DFT results

Task: estimate the PET-OMat-S (machine-learned potential) result for a neutral molybdenum monovacancy ($\mathrm{v_{Mo}}$) (site 1 of 2) in Mo$_{2}$V$_{2}$S$_{3}$Te$_{5}$ (space group P3m1, no. 156) (pure-element reservoirs, 36-atom supercell) (remark: doubtful: it includes the strain energy of another functional's geometry).
Answer: defect formation energy 3.28 eV

Q: What does TM give for a neutral nickel monovacancy (VNi) (site 3 of 3) in FePt$_{2}$Ni$_{5}$ (space group Cmmm, no. 65) (pure-element reservoirs, 32-atom supercell) (remark: doubtful: it includes the strain energy of another functional's geometry)?
A: The defect formation energy is 1.42 eV.

Task: estimate the HSE06 hybrid DFT result for a neutral lanthanum monovacancy (VLa) (3-fold site) in La$_{8}$SiSb$_{5}$ (space group I-4, no. 82) (pure-element reservoirs, 28-atom supercell) (remark: doubtful: it includes the strain energy of another functional's geometry).
Answer: defect formation energy 2.08 eV

Q: What does r2SCAN meta-GGA give for a neutral Sr vacancy (next to 6 Pt) in Sr4Pt3Ga (space group Pmm2) (32-atom cell, from the pure elements)?
A: The defect formation energy is 3.14 eV.

Task: estimate the TPSS result for a neutral Rb vacancy (site 1 of 2) in CsRb2YI6 (space group R3) (30-atom cell, from the pure elements) (remark: doubtful: it includes the strain energy of another functional's geometry).
Answer: defect formation energy 3.99 eV

Task: estimate the vdW-DF-cx result for a neutral oxygen monovacancy (VO) in AgNCO (space group R-3, no. 148) (pure-element reservoirs, 24-atom supercell).
Answer: defect formation energy 0.47 eV

Q: What does r2SCAN meta-GGA give for neutral boron in an interstitial position ($\mathrm{B_{i}}$) in Pt$_{2}$NiCu$_{9}$ (space group Cmmm, no. 65) (pure-element reservoirs, 24-atom supercell)?
A: The defect formation energy is 0.27 eV.

Q: What does DFT (PBEsol) give for a neutral rhodium monovacancy (VRh) in a sheet of BiRhBr$_{6}$ (pure-element reservoirs, 32-atom supercell)?
A: The defect formation energy is 3.23 eV.

Q: What does DFT (PBEsol) give for a neutral oxygen monovacancy (VO) (site 3 of 4) in SnSi$_{3}$O$_{8}$ (space group C2, no. 5) (pure-element reservoirs, 24-atom supercell)?
A: The defect formation energy is 3.58 eV.

Q: What does DFT (PBEsol) give for a neutral platinum-on-sulfur antisite (PtS) in La$_{6}$PtSe$_{3}$S$_{2}$ (space group P-1, no. 2) (pure-element reservoirs, 36-atom supercell)?
A: The defect formation energy is 2.81 eV.

Q: What does r2SCAN meta-GGA give for a neutral indium-on-iridium antisite (InIr) in IrCuIn$_{4}$ (space group Fmmm, no. 69) (pure-element reservoirs, 24-atom supercell) (remark: doubtful)?
A: The defect formation energy is 1.39 eV.

Q: What does r2SCAN meta-GGA give for a neutral sulfur monovacancy (VS) (site 6 of 7) in Be$_{3}$CdZn$_{3}$S$_{7}$ (space group R3m, no. 160) (pure-element reservoirs, 42-atom supercell)?
A: The defect formation energy is 1.41 eV.